Simulation summary

Ir(EtCp)(CO)2 + NH2 → Ir(cyclo[C(CH2CH2)CHCHCHCH])(CO)2 + NH3 (gas-phase abstraction); r2SCAN-D4//ωB97X-D3(BJ) (remark: the same calculation in ωB97M-V missed its lab check on transition metals' reaction enthalpies); reaction enthalpy at 298 K -27.2 kJ/mol
gas-phase ligand exchange MoO2I2 + Al(N(CH3)2)3 → MoO2(N(CH3)2)I + Al(N(CH3)2)2I; ωB97M-V//ωB97X-D3(BJ) (remark: not checked against measurements); reaction enthalpy at 298 K -63.0 kJ/mol; Gibbs energy of reaction at 100 °C and 1 bar -70.2 kJ/mol; Gibbs energy of reaction at 200 °C and 1 bar -72.0 kJ/mol; Gibbs energy of reaction at 300 °C and 1 bar -73.7 kJ/mol; Gibbs energy of reaction at 400 °C and 1 bar -75.5 kJ/mol
the gas-phase insertion ScCl3 + SiHCl → Sc(SiHCl2)Cl2; CCSD(T)//ωB97X-D3(BJ) (remark: the same calculation in ωB97M-V missed its lab check on transition metals' reaction enthalpies; a species has a lower isomer; the bond is only partly broken in the product); reaction enthalpy at 298 K -126.2 kJ/mol
gas-phase conversion of Al(CH3O)(CH3)2 to Al(CH3O)2(CH3) via protonolysis by CH3OH with release of CH4; r2SCAN-D4//ωB97X-D3(BJ); reaction enthalpy at 298 K -141.7 kJ/mol
the gas-phase protolysis BBr3 + HN(CH3)2 → BBr2N(CH3)2 + HBr; r2SCAN-D4//ωB97X-D3(BJ); reaction enthalpy at 298 K -76.9 kJ/mol
the gas-phase ligand exchange ScHCl2 + AlH3 → ScH2Cl + AlH2Cl; ωB97M-V//ωB97X-D3(BJ) (remark: not checked against measurements); reaction enthalpy at 298 K 59.7 kJ/mol; Gibbs energy of reaction at 100 °C and 1 bar 55.4 kJ/mol; Gibbs energy of reaction at 200 °C and 1 bar 53.9 kJ/mol; Gibbs energy of reaction at 300 °C and 1 bar 52.3 kJ/mol; Gibbs energy of reaction at 400 °C and 1 bar 50.7 kJ/mol
bimolecular gas-phase insertion step SiF2 + ReCl5 → Re(SiClF2)Cl4; PW6B95-D3(BJ)//ωB97X-D3(BJ) (remark: the same calculation in ωB97M-V missed its lab check on transition metals' reaction enthalpies; strong spin-orbit coupling is left out); reaction enthalpy at 298 K -196.9 kJ/mol
gas-phase ligand-exchange reaction Ti(C2H5)Cl3 + Zn(C2H5)2 → Ti(C2H5)2Cl2 + Zn(C2H5)Cl; CCSD(T)//ωB97X-D3(BJ) (remark: not checked against measurements); reaction enthalpy at 298 K 14.0 kJ/mol
gas-phase conversion of Mo(NH2)3Cl to Mo(NH2)4 via protonolysis by NH3 with release of HCl; CCSD(T)//ωB97X-D3(BJ) (remark: the same calculation in ωB97M-V missed its lab check on transition metals' reaction enthalpies); reaction enthalpy at 298 K 82.4 kJ/mol
gas-phase ligand exchange Sc(Me-amd)Cp2 + SiH3N(CH3)2 → Sc(N(CH3)2)Cp2 + SiH3N(C(CH3)(NCH3))(CH3), Me-amd: N,N'-dimethylacetamidinate; r2SCAN-D4//ωB97X-D3(BJ) (remark: not checked against measurements); reaction enthalpy at 298 K 109.1 kJ/mol
the gas-phase ligand exchange Rh(EtCp)(chd) + Al(CH3)3 → Rh(CH3)(chd) + Al(EtCp)(CH3)2, chd: 1,3-cyclohexadiene; ωB97M-V//ωB97X-D3(BJ) (remark: not checked against measurements); reaction enthalpy at 298 K 185.5 kJ/mol; Gibbs energy of reaction at 100 °C and 1 bar 175.6 kJ/mol; Gibbs energy of reaction at 200 °C and 1 bar 172.3 kJ/mol; Gibbs energy of reaction at 300 °C and 1 bar 169.0 kJ/mol; Gibbs energy of reaction at 400 °C and 1 bar 165.5 kJ/mol
the gas-phase protolysis PtH2F4 + H2 → PtH3F3 + HF; ωB97M-V//ωB97X-D3(BJ) (remark: this method missed its lab check on transition metals' reaction enthalpies; a species has a lower, rearranged form; strong spin-orbit coupling is left out); reaction enthalpy at 298 K 247.4 kJ/mol; Gibbs energy of reaction at 100 °C and 1 bar 234.4 kJ/mol; Gibbs energy of reaction at 200 °C and 1 bar 231.2 kJ/mol; Gibbs energy of reaction at 300 °C and 1 bar 228.1 kJ/mol; Gibbs energy of reaction at 400 °C and 1 bar 225.1 kJ/mol
gas-phase abstraction Rh(C2H4)2(acac) + Cl → Rh(CH3C(O)CHC(CH2)O)(C2H4)2 + HCl, acac: acetylacetonate; ωB97M-V//ωB97X-D3(BJ) (remark: this method missed its lab check on transition metals' reaction enthalpies); reaction enthalpy at 298 K -35.4 kJ/mol; Gibbs energy of reaction at 100 °C and 1 bar -44.6 kJ/mol; Gibbs energy of reaction at 200 °C and 1 bar -47.6 kJ/mol; Gibbs energy of reaction at 300 °C and 1 bar -50.7 kJ/mol; Gibbs energy of reaction at 400 °C and 1 bar -53.8 kJ/mol
gas-phase protolysis Mo((CH3)3CN)2(N(CH3)2)2 + N2H4 → Mo((CH3)3CN)2(N(CH3)2)(NH2NH) + HN(CH3)2; r2SCAN-D4//ωB97X-D3(BJ) (remark: the same calculation in ωB97M-V missed its lab check on transition metals' reaction enthalpies); reaction enthalpy at 298 K -0.7 kJ/mol
NiCl2 + N2O → NiOCl2 + N2 (O transfer, gas phase); PW6B95-D3(BJ)//ωB97X-D3(BJ) (remark: the same calculation in ωB97M-V missed its lab check on transition metals' reaction enthalpies); reaction enthalpy at 298 K 88.4 kJ/mol
the gas-phase ligand exchange VOCl3 + SiH3N(CH3)2 → VO(N(CH3)2)Cl2 + SiH3Cl; CCSD(T)//ωB97X-D3(BJ) (remark: not checked against measurements); reaction enthalpy at 298 K -73.5 kJ/mol
gas-phase ligand-exchange reaction WHF5 + AlH3 → WH2F4 + AlH2F; PW6B95-D3(BJ)//ωB97X-D3(BJ) (remark: not checked against measurements); reaction enthalpy at 298 K -99.1 kJ/mol
the gas-phase ligand exchange InCl3 + SiH2I2 → InCl2I + SiH2ClI; PBE0-D3(BJ)//ωB97X-D3(BJ) (remark: not checked against measurements); reaction enthalpy at 298 K -42.6 kJ/mol
gas-phase conversion of Al(NH2)2F to Al(NH2)3 via protonolysis by NH3 with release of HF; CCSD(T)//ωB97X-D3(BJ); reaction enthalpy at 298 K 103.3 kJ/mol
gas-phase conversion of Ti(CH3)Cl3 to Ti(OOH)Cl3 via protonolysis by H2O2 with release of CH4; ωB97M-V//ωB97X-D3(BJ) (remark: this method missed its lab check on transition metals' reaction enthalpies); reaction enthalpy at 298 K -159.4 kJ/mol; Gibbs energy of reaction at 100 °C and 1 bar -149.6 kJ/mol; Gibbs energy of reaction at 200 °C and 1 bar -146.7 kJ/mol; Gibbs energy of reaction at 300 °C and 1 bar -143.7 kJ/mol; Gibbs energy of reaction at 400 °C and 1 bar -140.6 kJ/mol
gas-phase protolysis SiH(N(CH3)2)3 + PH3 → CH3N(CH3)SiH(PH2)N(CH3)CH3 + HN(CH3)2; PBE0-D3(BJ)//ωB97X-D3(BJ); reaction enthalpy at 298 K 42.0 kJ/mol
gas-phase ligand-exchange reaction InF3 + SiH2I2 → InF2I + SiH2FI; r2SCAN-D4//ωB97X-D3(BJ) (remark: not checked against measurements); reaction enthalpy at 298 K -149.4 kJ/mol
gas-phase protolysis Ru(CH3)Cp(CO)2 + HCOOH → Ru(HCOO)Cp(CO)2 + CH4; PW6B95-D3(BJ)//ωB97X-D3(BJ) (remark: the same calculation in ωB97M-V missed its lab check on transition metals' reaction enthalpies); reaction enthalpy at 298 K -61.9 kJ/mol
the gas-phase oxidative addition MoI4 + HI → MoHI5; PBE0-D3(BJ)//ωB97X-D3(BJ) (remark: the same calculation in ωB97M-V missed its lab check on transition metals' reaction enthalpies); reaction enthalpy at 298 K 80.9 kJ/mol